DFT results

- KSnSb in P6_3mc, hexagonal: PBEsol B_0 23 GPa
- MnFeCoNi2 in Pm, monoclinic, 1 + 1 superlattice: MEAM (force field) B_0 180 GPa
- ordered Ta0.5Nb0.5Sb2 in P2/m, monoclinic, 1 + 1 superlattice: PET-OMAD-S (machine-learned potential) B_0 105 GPa
- Y2Al2SiGe in Amm2, 1 + 1 superlattice: PET-OMAD-S (machine-learned potential) B_0 86 GPa
- ordered AlSb0.5As0.5 in P-4m2, tetragonal, 1 + 1 superlattice: PET-OMAD-S+D3(BJ) (machine-learned potential) B_0 62 GPa
- ordered AlAs0.5P0.5 in R3m, rhombohedral, 1 + 1 superlattice: PBE+D3(BJ) B_0 80 GPa
- WSiGe in Pmmn, orthorhombic, 2 + 2 superlattice: PBE B_0 193 GPa
- FeCoPt3PdNi2 in Pmm2, orthorhombic, 1 + 1 superlattice: EAM (force field) B_0 209 GPa
- Mg2SnGeO6 in Cm, 1 + 1 superlattice: SevenNet-l3i5 (machine-learned potential) B_0 106 GPa
- AgYF4 in R-3m, rhombohedral: SevenNet-l3i5+D3(BJ) (machine-learned potential) B_0 71 GPa
- ordered Cd0.5Mg0.25Zn0.25Se0.25Te0.75 in Pm, monoclinic, 1 + 1 superlattice: PET-OMat-S (machine-learned potential) B_0 38 GPa
- Sb3AlAs2P2 in Pm, 2 + 2 superlattice: MACE-MPA-0 (machine-learned potential) B_0 42 GPa
- HfZrS2Se2 in P3m1, 2 + 2 superlattice: PBE+D3(BJ) B_0 38 GPa
- PdIrCo2Si4 in Pm, monoclinic, 1 + 1 superlattice: PET-OMat-S (machine-learned potential) B_0 176 GPa
- K2CdPbPSb in Pm, monoclinic, 1 + 1 superlattice: PET-OMAD-S (machine-learned potential) B_0 20 GPa
- Ti4Ag2LiCu in P4mm, tetragonal, 1 + 1 superlattice: MACE-MPA-0 (machine-learned potential) B_0 74 GPa
- ordered Sr0.5Ca0.5H2 in P4/nmm, tetragonal, 2 + 2 superlattice: PBE B_0 39 GPa
- Mg3Sn3S4Se2 in P2/m, monoclinic, 1 + 1 superlattice: MACE-MPA-0 (machine-learned potential) B_0 43 GPa
- AlSb in F-43m: PBE B_0 50 GPa [measured: bulk modulus 59.3 GPa (single crystal, 300 K)]
- ZrHfTiPdSi4 in Pm, 1 + 1 superlattice: PET-OMat-S (machine-learned potential) B_0 134 GPa
- ordered Al0.5In0.5GaNAs in Pc, monoclinic, 2 + 2 superlattice: MACE-MPA-0 (machine-learned potential) B_0 75 GPa
- ordered ScTa0.5Nb0.5RuFe in P4mm, tetragonal, 1 + 1 superlattice: SevenNet-l3i5 (machine-learned potential) B_0 142 GPa
- ordered Ti2Al0.5Ga0.5C in P-3m1, trigonal, 2 + 2 superlattice: PET-OMAD-S (machine-learned potential) B_0 133 GPa
- FeSeS in P2/m, monoclinic, 1 + 1 superlattice: PBEsol B_0 149 GPa